Q: What does r2SCAN meta-GGA give for Ni3Be2Sb2 in R-3m, #166?
A: The net magnetic moment is 0.0 μB per atom.

Task: estimate the r2SCAN meta-GGA result for K2S2O7 in P1.
Answer: density 2.36 g/cm³ and cohesive energy 4.29 eV/atom
As measured, K2S2O7 (C2/c) has a density of 2.512 g/cm³ (298 K).

Task: estimate the HSE06 hybrid DFT result for Rb3Au3As2 in R-3m, #166.
Answer: calculated band gap 1.7 eV

Q: What does r2SCAN meta-GGA give for TiRh2Be in P4/mmm, #123?
A: The net magnetic moment is 0.0 μB per atom.

Q: What does r2SCAN+rVV10 give for ThUPdPt5 in P4/mmm, #123?
A: The formation energy is -1.0 eV per atom.

Q: What does DFT (PBE) give for rhombohedral silver bismuth selenide in R-3m, #166?
A: The density is 7.80 g/cm³, the energy above competing phases is 15 meV/atom and the cohesive energy is 2.84 eV/atom.
Measurements on AgBiSe2 (P-3m1) find a density of 7.95 g/cm³ (300 K, X-ray density).

Q: What does r2SCAN meta-GGA give for CsSn2Cl5 in I4/mcm, #140?
A: The net magnetic moment is 0.0 μB per atom.

Q: What does r2SCAN meta-GGA give for YNO4 in I4_1/amd, #141?
A: The shear modulus is 48 GPa and the Young's modulus is 128 GPa.

Q: What does r2SCAN meta-GGA give for CaUF6 in P-6m2, #187?
A: The density is 6.50 g/cm³ and the cohesive energy is 5.66 eV/atom.

Task: estimate the r2SCAN+rVV10 result for Ag4(AsO4)Cl in P2_1, #4 (gap: HSE06, wavelength: 589, thickness: 500).
Answer: calculated Kane energy of the transition across the least direct gap 0.00 eV

Task: estimate the DFT (PBE) result for Cu3FeS8 in P2/m.
Answer: volume 16 Å³ per atom

Q: What does r2SCAN+U give for Li2VIO7 in P-1, #2?
A: The shear modulus is 29 GPa and the Young's modulus is 77 GPa.

Task: estimate the r2SCAN+rVV10 result for Ba2OTe in P4/nmm, #129.
Answer: density 5.48 g/cm³, energy above competing phases -47 meV/atom and cohesive energy 4.97 eV/atom

Task: estimate the GW (G₀W₀@r2SCAN) result for BaNd2ZnO5 in I4/mcm, #140 (remark: 4f levels left out).
Answer: calculated band gap 5.2 eV

Task: estimate the r2SCAN meta-GGA result for LiMgPtSb in F-43m, #216.
Answer: bulk modulus 94 GPa

Q: What does DFT (PBE) give for Rb2TiMoN4 in I-4, #82?
A: The net magnetic moment is 0.0 μB per atom.

Task: estimate the r2SCAN+U result for Sr2CeZrO6 in P2_1/c, #14.
Answer: formation energy -3.6 eV per atom

Task: estimate the r2SCAN meta-GGA result for dititanium oxide (Ti2O) in P321, #150.
Answer: formation energy -2.0 eV per atom

Task: estimate the r2SCAN+rVV10 result for FePS4 in I222, #23.
Answer: volume 24 Å³ per atom

Task: estimate the r2SCAN meta-GGA result for V9Ir3Si4 in P-4m2, #115.
Answer: density 9.23 g/cm³, cohesive energy 5.74 eV/atom and states at Fermi level 0.646 per eV per atom

Q: What does HSE06 hybrid DFT give for Cs12Cr5O16F7 in R3, #146?
A: The volume is 24 Å³ per atom.

Task: estimate the DFT (PBE) result for RbCuZrSe3 in Cmcm, #63.
Answer: formation energy -1.1 eV per atom

Q: What does r2SCAN meta-GGA give for Be6B2Se9 in P31m, #157?
A: The shear modulus is 55 GPa and the Young's modulus is 133 GPa.

Q: What does DFT (PBE) give for Al3CrO6 in R32, #155?
A: The shear modulus is 137 GPa and the Young's modulus is 342 GPa.